Computed values

ordered Ge₀.₇₅Si₁.₂₅C (Pm) by PET-MAD-S 1.6 (machine-learned potential) => volume 14 A^3/atom